Within HSE06 on r2SCAN geometries, an O atom (bonded to 2 Ga and 2 Zn; 3.98 Å from the defect) at an O vacancy (charge 0; the missing O was bonded to 2 In, 1 Ga and 1 Zn; nearest metals In at 1.9 Å, Zn at 2.0 Å, Ga at 2.0 Å, In at 2.1 Å and Zn at 3.3 Å) in amorphous InGaZnO4 (remark: such values missed their lab check; a learned potential made the glass; the sign means little, as η is near 1) is found to have a quadrupole coupling C_Q of ¹⁷O of -2.97 MHz.